{"formula": "KNa2BN2", "sg": "#139", "xc": "DFT (r2SCAN)", "magnetic moment [μB/atom]": 0.00}
{"formula": "Ba2PtAg", "sg": "#164", "xc": "DFT (r2SCAN)", "magnetic moment [μB/atom]": 0.00}
{"formula": "Ca2CuCd2P3", "sg": "#187", "xc": "r2SCAN+rVV10", "magnetic moment [μB/atom]": 0.00}
{"formula": "PaTe3", "sg": "#11", "xc": "rev-vdW-DF2", "magnetic moment [μB/atom]": 0.00}
{"formula": "AcRhN", "sg": "#123", "xc": "DFT (r2SCAN)", "magnetic moment [μB/atom]": 0.00}
{"formula": "NaCaAs", "sg": "#129", "xc": "DFT (r2SCAN)", "magnetic moment [μB/atom]": 0.00}
{"formula": "Li3Ba4RhP2", "sg": "R3m", "xc": "DFT (r2SCAN)", "magnetic moment [μB/atom]": 0.00}
{"formula": "NaSrBi2O6", "sg": "Pmc21", "xc": "DFT-PBEsol", "magnetic moment [μB/atom]": 0.00}
{"formula": "Y2NiCu", "sg": "#225", "xc": "DFT (r2SCAN)", "magnetic moment [μB/atom]": 0.00}
{"formula": "matlockite-type BaIF", "sg": "P4/nmm", "xc": "r2SCAN+rVV10", "magnetic moment [μB/atom]": 0.00}
{"formula": "BaIr2Ge2", "sg": "P21/c", "xc": "r2SCAN+rVV10", "magnetic moment [μB/atom]": 0.00}
{"formula": "K6CuBiO2", "sg": "#12", "xc": "r2SCAN+rVV10", "magnetic moment [μB/atom]": 0.00}